DFT results

Q: What does r²SCAN give for C2N3Nb6O in Cm, #8 (+2.4% biaxial strain in the (001) plane)?
A: The unit cell dimension a is 10.81 Å, the lattice constant b is 5.998 Å, the c-axis lattice parameter is 5.169 Å, the crystal density is 7.326 g/cc, the average nearest-neighbor distance is 2.097 Å and the distance from carbon to the closest atom in its first coordination shell is 2.076 Å.

Q: What does r²SCAN give for ScInN2 in C2/m (+1.2% uniaxial strain along [001])?
A: The unit cell dimension a is 10.73 Å, the lattice constant b is 3.242 Å, the c-axis lattice parameter is 5.671 Å, the crystal density is 6.405 g/cc, the average nearest-neighbor distance is 2.271 Å and the distance from nitrogen to the closest atom in its first coordination shell is 2.245 Å.

Task: estimate the r²SCAN result for MgPt4PdSb in P4/mmm.
Answer: unit cell dimension a 3.960 Å, c-axis lattice parameter 7.543 Å, crystal density 14.50 g/cc and average nearest-neighbor distance 2.710 Å

Task: estimate the r²SCAN result for NiRu5 in P-6m2, #187 (+1.2% uniaxial strain along [1-100]).
Answer: unit cell dimension a 2.711 Å, c-axis lattice parameter 12.52 Å, crystal density 11.85 g/cc, average nearest-neighbor distance 2.588 Å, distance from ruthenium to the closest atom in its first coordination shell 2.557 Å and maximum first-shell bond length around ruthenium 2.711 Å

Task: estimate the r²SCAN result for 15R-zinc(II) sulfide in R3m, #160 (+2.4% uniaxial strain along [11-20]).
Answer: unit cell dimension a 3.803 Å, c-axis lattice parameter 46.60 Å, crystal density 4.092 g/cc, average nearest-neighbor distance 2.335 Å, distance from sulfur to the closest atom in its first coordination shell 2.334 Å and maximum first-shell bond length around sulfur 2.348 Å
When unstrained ZnS (15R, R3m) is measured, a = 3.82, c = 46.8 Å (hexagonal axes). When unstrained ZnS (phase not stated) is measured, the density is 4.04 g/cm³.

Q: What does r²SCAN give for MgRhZr2 in P4mm, #99 (+1% uniaxial strain along [110])?
A: The unit cell dimension a is 3.265 Å, the c-axis lattice parameter is 7.408 Å, the crystal density is 6.513 g/cc, the average nearest-neighbor distance is 2.842 Å, the distance from zirconium to the closest atom in its first coordination shell is 2.740 Å and the maximum first-shell bond length around zirconium is 3.815 Å.

Q: What does r²SCAN give for ClFH4Mg2Rb2 in I4/mmm, #139?
A: The unit cell dimension a is 5.974 Å, the c-axis lattice parameter is 9.023 Å, the crystal density is 2.867 g/cc and the average nearest-neighbor distance is 2.307 Å.

Q: What does r²SCAN give for Ge3Sn in P-4m2, #115 (-0.5% biaxial strain in the (001) plane)?
A: The unit cell dimension a is 4.149 Å, the c-axis lattice parameter is 5.951 Å, the crystal density is 5.457 g/cc, the average nearest-neighbor distance is 2.524 Å, the distance from tin to the closest atom in its first coordination shell is 2.615 Å and the maximum first-shell bond length around tin is 2.615 Å.

Q: What does r²SCAN give for InIr2Y2 in Immm, #71?
A: The unit cell dimension a is 4.380 Å, the lattice constant b is 5.893 Å, the c-axis lattice parameter is 8.320 Å, the crystal density is 10.47 g/cc and the average nearest-neighbor distance is 2.764 Å.

Task: estimate the HSE06 result for C2HfSi in Pmc21, #26 (-2.4% biaxial strain in the (001) plane).
Answer: unit cell dimension a 3.259 Å, lattice constant b 6.014 Å, c-axis lattice parameter 5.047 Å, crystal density 7.743 g/cc, average nearest-neighbor distance 1.927 Å and distance from carbon to the closest atom in its first coordination shell 1.843 Å

Task: estimate the r²SCAN result for ferric antimonate in Cmmm, #65.
Answer: unit cell dimension a 6.472 Å, lattice constant b 6.706 Å, c-axis lattice parameter 3.077 Å, crystal density 6.009 g/cc, average nearest-neighbor distance 1.982 Å and average distance d_avg from Sb to the 6 nearest atoms 1.992 Å
Experiment gives FeSbO4 (rutile, P42/mnm) a density of 6 g/cm³ (powder).

Q: What does r²SCAN give for Br6MgSn in R-3, #148?
A: The unit cell dimension a is 6.649 Å, the c-axis lattice parameter is 18.10 Å, the crystal density is 4.474 g/cc, the average nearest-neighbor distance is 2.649 Å, the distance from tin to the closest atom in its first coordination shell is 2.642 Å and the maximum first-shell bond length around tin is 2.642 Å.